Computed values

We ran HSE06 on the Cr_Al defect in w-AlN (charge +1, spin 1, about C3v symmetry, nucleus: Cr with 4 N at 1.86 to 1.89 Å, part of the defect and with the most spin) (remark: transition-metal guests' couplings missed their lab check; the orbital term is left out, and may be large) and found that its ⁵³Cr principal hyperfine coupling constant (smallest in magnitude) is 14.5 MHz, its ⁵³Cr principal hyperfine coupling constant (intermediate in magnitude) is 22.1 MHz, its ⁵³Cr hyperfine tensor eigenvalue with the largest absolute value is 22.1 MHz and its core-electron part of the ⁵³Cr isotropic HFCC is 55.4 MHz.
We ran HSE06 on the Cr_Zr defect in baddeleyite (ZrO2) (charge 0, spin 1, about C1 symmetry, nucleus: Cr with 6 O at 1.79 to 2.33 Å, part of the defect and with the most spin) (remark: transition-metal guests' couplings missed their lab check; the orbital term is left out, and may be large) and found that its ⁵³Cr principal hyperfine coupling constant (smallest in magnitude) is 3.69 MHz, its ⁵³Cr principal hyperfine coupling constant (intermediate in magnitude) is 40.7 MHz, its ⁵³Cr hyperfine tensor eigenvalue with the largest absolute value is 43.1 MHz and its core-electron part of the ⁵³Cr isotropic HFCC is 58.8 MHz.
When the Cr_Si defect in zincblende SiC (3C polytype, charge 0, spin 1, about Td symmetry, nucleus: Cr with 4 C at 1.95 Å, part of the defect and with the most spin) is calculated with HSE06 (remark: transition-metal guests' couplings missed their lab check; the orbital term is left out, and may be large), the ⁵³Cr principal hyperfine coupling constant (smallest in magnitude) is 16.4 MHz, the ⁵³Cr principal hyperfine coupling constant (intermediate in magnitude) is 16.4 MHz, the ⁵³Cr hyperfine tensor eigenvalue with the largest absolute value is 16.4 MHz and the core-electron part of the ⁵³Cr isotropic HFCC is 61.4 MHz.